Computed values

Formula, Space group, Case, Method, Remark, Conductance per unit width in the ballistic limit (Fermi energy shifted by -0.2 eV) [G₀/nm], Conductance per unit width in the ballistic limit (Fermi energy shifted by -0.1 eV) [G₀/nm], Conductance per unit width in the ballistic limit (Fermi energy shifted by +0.1 eV) [G₀/nm], Conductance per unit width in the ballistic limit (Fermi energy shifted by +0.2 eV) [G₀/nm]
Mo, "Im-3m, No. 229", "self-supporting film (orientation (110), thickness 0.22 nm), thickness 1 ML, temperature 300 K, current direction [001]", RPBE on rescaled r2SCAN geometries, not checked against measurements; the relaxation wasn't fully converged; functionals differ widely on its moments, 10.1, 10.7, 11.0, 10.9